Computed values

Q: What does WC give for tetragonal W2TiN3 in No. 139?
A: The calculated energy band gap is 0.00 eV.

Task: estimate the DFT-PBEsol result for omeiite (OsAs2) in No. 58 (+1% (010) biaxial strain).
Answer: lowest optical phonon frequency at Γ (imaginary shown as negative) 128.6 cm^-1

Q: What does vdW-DF give for cubic CdLa in No. 221 (cell parameters taken from LaZn) (remark: without LO-TO splitting)?
A: The highest phonon wavenumber at q = 0 (without LO–TO splitting) is 124 cm^-1.

Task: estimate the HSE06@PBE result for orthorhombic PAsO4 in No. 62 (-1% (100) biaxial strain).
Answer: calculated direct gap Eg,dir 6.523 eV

Q: What does DFT-r2SCAN give for rhombohedral Mn4O3S3 in No. 155 (+1.5% (0001) biaxial strain)?
A: The magnetic moment is 0.00 Bohr magnetons per atom.

Task: estimate the DFT (LDA) result for W2SeTe3 in Imm2 (Imm2 order with 29% unlike pairs).
Answer: E − E(Imm2 order, 36% unlike pairs) -3.054 meV atom⁻¹

Q: What does rev-vdW-DF2 give for orthorhombic germanium difluoride (GeF2) in No. 19?
A: The CBM effective mass is 1.21 m0.

Q: What does PET-OMat-S (machine-learned potential) give for wurtzite indium antimonide in No. 186 (+0.8% axial strain in the [1-100] direction)?
A: The lowest optical phonon frequency at Γ (imaginary shown as negative) is 30.20 cm^-1.

Task: estimate the GFN1-xTB (tight binding) result for SnSi3 in R3m (+1.5% biaxial strain in the (0001) plane).
Answer: cell volume per atom 24.9 A^3/atom

Task: estimate the vdW-DF-cx result for orthorhombic Ru3TaC4 in No. 65 (remark: doubtful: it includes the strain energy of another functional's geometry).
Answer: E_form 0.44 eV/atom

Task: estimate the BLYP result for hexagonal Al6CuIr in No. 187 (at p = 2.5 GPa).
Answer: density of states within about 0.2 eV of the Fermi energy 0.325 states/eV per atom

Q: What does SevenNet-l3i5 (machine-learned potential) give for tetragonal BiKO2 in No. 99 (remark: doubtful: it relaxed to a cell whose proportions differ from the given one's by over 8%)?
A: The C11 is 32.65 GPa, the C12 is 77.00 GPa, the C13 is 16.91 GPa, the C33 is 17.98 GPa and the C44 is 14.23 GPa.